Computed values

r²SCAN+rVV10 predicts that a full inhibitor layer of trimethoxy(propyl)silane (bound by Si(nPr)(OMe)3 → SiC5H13O2* + CH2O* + ½ H2) on clean (110) surface of tungsten (grafting density 2.0 molecules/nm², 1.48 nm² simulation cell) has an average length of the Si–W bonds anchoring the molecules to the surface of 2.51 Å, an average length of the O–W bonds anchoring the molecules to the surface of 2.21 Å, a mean Q_Bader of a molecule's largest adsorbed fragment of -0.49 e and a change in cell dipole moment relative to the uninhibited surface, positive with the positive end outward of 1.70 e Å.